{"compound": "a-InZnO (In:Zn = 1:3)", "system": "O atom (bonded to 1 In and 3 Zn; 3.52 Å from the defect) at an O vacancy with one H 4.1 Å away (charge -1; as H on metal; the missing O was bonded to 1 In and 3 Zn; the metals nearest to the vacant site are In at 1.4 Å, Zn at 1.8 Å, Zn at 2.1 Å, Zn at 2.7 Å and Zn at 3.3 Å)", "method": "r2SCAN meta-GGA", "remark": "such values missed their lab check; a learned potential made the glass; it may ionize in a larger cell; metals trap two of the electrons, and in HSE06 such forms are almost never as stable as charge +1; the sign means little, as η is near 1", "¹⁷O NMR quadrupolar coupling parameter C_Q [MHz]": -2.29, "η (EFG)": 0.96}
{"compound": "ZrSiO4", "space_group": "I4_1/amd, tetragonal", "system": "interstitial lithium (Li_i) diffusion, path: the lowest for long-range travel along one line, charge +1", "method": "r2SCAN meta-GGA", "remark": "not checked against measurements", "migration barrier E_m [eV]": 0.07, "migration volume ΔV_m = ∂E_m/∂P [Å³]": -0.4, "∂E_m/∂ε_biax in the (001) plane, tensile strain positive [meV/%]": 3, "smallest signed change in migration barrier per unit tensile strain over all orientations, uniaxial stress along [100] [meV/%]": -17, "maximum strain derivative of the migration barrier over orientations, uniaxial stress along [100] (tensile strain positive) [meV/%]": 20}
{"compound": "amorphous Ga2O3", "system": "O atom (bonded to 3 Ga; 2.79 Å from the defect) at interstitial H (charge +1; as a hydroxyl; nearest metals Ga at 2.3 Å, Ga at 2.3 Å, Ga at 2.5 Å, Ga at 2.5 Å and Ga at 3.1 Å)", "method": "HSE06 on r2SCAN geometries", "remark": "such values missed their lab check; a learned potential made the glass", "¹⁷O NMR quadrupolar coupling parameter C_Q [MHz]": 6.14}
{"compound": "amorphous InGaZnO_x (In/Ga/Zn molar ratio 1/3/6)", "system": "O atom (bonded to 1 Ga and 2 Zn; 3.35 Å from the defect) at an O vacancy holding one H (charge +1; as H on metal; the missing O was bonded to 4 Zn; nearest metals Zn at 2.0 Å, Zn at 2.0 Å, Zn at 2.9 Å, Zn at 2.9 Å and Zn at 3.3 Å)", "method": "HSE06 on r2SCAN geometries", "remark": "such values missed their lab check; a learned potential made the glass; the sign means little, as η is near 1", "¹⁷O NMR quadrupolar coupling parameter C_Q [MHz]": 2.63}